Simulation summary

Crystal; Space group; System; measured; Method; Remark; Surface energy [J/m2]
rhombohedral B2NP; R3m; (11-20) surface, 7.2 Å slab; -; PBEsol; -; 0.73
HfCoNiSi2; I-4m2; (100) surface, 3.7 Å film; -; PBEsol; -; 2.37
B2 AuZn; -; (110) surface, 11.2 Å slab; -; MACE-MPA-0 (machine-learned potential); -; 0.64
tetragonal chromium orthovanadate; I4_1md; (110) surface, 4.6 Å slab; -; SevenNet-0 (machine-learned potential); -; 0.63
rocksalt niobium(IV) carbide; Fm-3m; (001) surface, 4.5 Å slab; NbC (Fm-3m): mean surface energy = 2.35 J/m²; PBE; -; 1.55
wurtzite GaAs; P63mc; (11-20) surface, 8.0 Å film; GaAs (F-43m): surface energy = 0.76 J/m² ((110) face, fracture surface energy); PBEsol; -; 0.60
monoclinic ordered TiSi0.5Ge0.5; C2/m; (010) surface, 9.1 Å slab; -; MACE-MPA-0 (machine-learned potential); -; 1.68
hexagonal indium(III) nitride; -; (11-20) surface, 5.4 Å slab; -; SevenNet-l3i5 (machine-learned potential); -; 1.22
trigonal CSi2; P-3m1; (10-10) surface, 11.1 Å slab; -; rev-vdW-DF2; doubtful: it includes the strain energy of another functional's geometry; 1.28
orthorhombic iridium nickel silicide (IrNiSi2); Pmc2_1; (010) surface, 12.0 Å slab; -; PET-OMat-S (machine-learned potential); -; 2.55
rhombohedral Zn2AsBr; R3m; (11-20) surface, 8.1 Å slab; -; PET-OMAD-S (machine-learned potential); -; 0.20
Li2AgSn; Fm-3m; (110) surface, 6.7 Å film; -; PBE; doubtful: it includes the strain energy of another functional's geometry; 0.66
NiRu; P4/mmm; (110) surface, 7.2 Å film; -; RPBE; doubtful: it includes the strain energy of another functional's geometry; 2.42
orthorhombic ordered TaAs0.5P0.5; Imm2; (010) surface, 6.8 Å slab; -; MACE-MPA-0 (machine-learned potential); -; 2.15
manganese aluminium boride MAB phase; Cmmm; (100) surface, 8.6 Å slab; -; PBEsol; -; 3.54
rock-salt PbTe; Fm-3m; (001) surface, 6.4 Å film; -; PBEsol; -; 0.19
Cd2PI; R3m; (11-20) surface, 4.3 Å film; -; CHGNet 0.3.0 (machine-learned potential); -; 0.18
L12-ordered Fe3Pt; -; (111) surface, 8.5 Å slab; -; MEAM (force field); -; 2.32
Co; Fm-3m; (111) surface, 16.2 Å film; Co (Fm-3m): mean surface energy = 2.282 J/m² (high temperature, near melting point); PBE; -; 2.08
orthorhombic Ga3AsSb2; Imm2; (010) surface, 12.7 Å slab; -; PBE; doubtful: it includes the strain energy of another functional's geometry; 0.44
FePtNi2; Imma; (110) surface, 8.5 Å film; -; PBEsol; -; 2.08
HfO2; P42/nmc; (100) surface, 5.3 Å film; -; MACE-MPA-0 (machine-learned potential); -; 1.63
marcasite iron ditelluride; Pnnm; (010) surface, 15.6 Å slab; -; SevenNet-0 (machine-learned potential); -; 0.57
orthorhombic vanadium cobalt silicide (VCoSi); Pnma; (010) surface, 3.6 Å slab; -; PET-OMat-S (machine-learned potential); -; 2.46
trigonal Ga2BSbAs2; P3m1; (11-20) surface, 5.8 Å slab; -; r2SCAN; -; 0.79
orthorhombic vanadium tantalum oxide (VTaO4); Cmmm; (010) surface, 13.5 Å slab; -; PET-OMat-S (machine-learned potential); -; 0.54
monoclinic magnesium zinc oxide (Mg2ZnO3); C2/m; (001) surface, 5.7 Å slab; -; PBEsol; -; 1.41
monoclinic CuGaSSe; Cc; (010) surface, 11.5 Å slab; -; PBEsol; -; 0.45
tetragonal lead difluoride; P4_12_12; (001) surface, 10.0 Å slab; -; r2SCAN+D3(BJ); doubtful: it includes the strain energy of another functional's geometry; 0.49
InAlAsSb; R3m; (11-20) surface, 4.4 Å film; -; PBE; -; 0.32
GaAlNP; P3m1; (11-20) surface, 3.5 Å film; -; PET-OMat-S (machine-learned potential); -; 0.35
orthorhombic Si2CGe; Pmn2_1; (100) surface, 10.1 Å slab; -; PBEsol; -; 1.07